We ran MACE-MPA-0 (machine-learned potential) on As_{Ta} in M-type LuTaO₄ (No. 15) (1 out of 4) and found that its energy of substitution is 5.77 eV. We ran PBEsol on Hg_{Na} (site 3 of 3) in sodium indium chloride Na₃InCl₆ (No. 146) (1 out of 9) and found that its energy of substitution is 3.65 eV. When Fe_{Mn} in full-Heusler MnCo₂Al (1 out of 8) is calculated with HSE06 (remark: doubtful: it includes the strain energy of another functional's geometry), the energy of substitution is -1.12 eV. When Sn substituting for W in BaW4O12 (Im-3m) (1 in 8) is calculated with OFR2 (remark: doubtful: it includes the strain energy of another functional's geometry), the energy of substitution is 2.63 eV. When Sb_{Te} (site 4 of 4) in Hg₃Zn₅S₄Te₄ (No. 6) (1 out of 8) is calculated with r2SCAN, the energy of substitution is 1.46 eV. We ran r2SCAN on Sc_{Ta} (site 2 of 3) in titanium tantalum aluminum carbide TiTa₅Al₂C₄ (No. 164) (1 out of 20) and found that its energy of substitution is -0.19 eV. We ran LDA on Pd substituting for Mg in Mg2PN3 (Cmc21) (1 in 12) (remark: doubtful: it includes the strain energy of another functional's geometry) and found that its energy of substitution is 4.29 eV. We ran HSE06 on Ti_{Rh} (12-fold site) in Rh-Al compound Rh₂Al₅ (No. 194) (1 out of 8) (remark: doubtful: it includes the strain energy of another functional's geometry) and found that its energy of substitution is 3.41 eV. When Mn substituting for Mo (8-fold site) in TaMo4 (I4/mmm) (1 in 20) is calculated with BEEF-vdW (remark: doubtful: it includes the strain energy of another functional's geometry), the energy of substitution is 0.69 eV. We ran r2SCAN on Nb substituting for Zr in Zr2PtGa2 (P4/mbm) (1 in 12) (remark: doubtful: it includes the strain energy of another functional's geometry) and found that its energy of substitution is 1.07 eV. We ran r2SCAN on Au_{Sn} (site 2 of 3) in magnesium tin telluride MgSn₅Te₆ (No. 12) (1 out of 15) and found that its energy of substitution is 1.00 eV. We ran HSE06 on S_{O} (next to 4 Ca) in calcium ruthenium oxide Ca₂Ru₂O₇ (No. 141) (1 out of 28) and found that its energy of substitution is 3.38 eV. When Fe_{Ru} in ruthenium silver fluoride RuAgF₆ (No. 163) (1 out of 6) is calculated with optB88-vdW (remark: doubtful: it includes the strain energy of another functional's geometry), the energy of substitution is -0.65 eV. When Sn_{Ga} (site 2 of 2) in Ga₃Al₂B₃P₈ (No. 16) (1 out of 6) is calculated with MACE-MPA-0+D3(BJ) (machine-learned potential), the energy of substitution is 0.86 eV. When Te_{Sb} (site 2 of 4) in CdGa₄Sb₄Se (No. 8) (1 out of 12) is calculated with GAM (remark: doubtful), the energy of substitution is 0.09 eV. When As_{Se} (site 2 of 3) in V₂Sn₂S₅Se₃ (No. 6) (1 out of 6) is calculated with r2SCAN+D3(BJ), the energy of substitution is 1.08 eV. When Sb_{Ag} in silver aluminum oxide AgAlO₂ (No. 194) (1 out of 8) is calculated with r2SCAN+rVV10, the energy of substitution is 0.01 eV. When Na_{In} in rock-salt InSe (1 out of 16) is calculated with PBEsol, the energy of substitution is -1.36 eV. We ran r2SCAN+D3(BJ) on Bi_{Se} (site 6 of 9) in Ti₂Sn₃SSe₉ (No. 1) (1 out of 18) (remark: doubtful: it includes the strain energy of another functional's geometry) and found that its energy of substitution is 0.45 eV. We ran HSE06 on Se substituting for F (3-fold site) in KH4F5 (I41/a) (1 in 20) and found that its energy of substitution is 5.12 eV. When Ga_{Pb} (site 1 of 2) in lead hafnium tin oxide Pb₂HfSnO₆ (No. 146) (1 out of 6) is calculated with r2SCAN, the energy of substitution is 1.18 eV. We ran PBEsol on Sn_{Mg} in Mg-Zr compound Mg₃Zr₄ (No. 176) (1 out of 12) and found that its energy of substitution is -1.22 eV. When Mo substituting for Ta in TaGe2 (P3212) (1 in 9) is calculated with HSE06, the energy of substitution is 0.57 eV. We ran PBEsol on As substituting for Sn (site 2 of 4) in Au5GaSn4 (P1) (1 in 12) and found that its energy of substitution is 0.75 eV.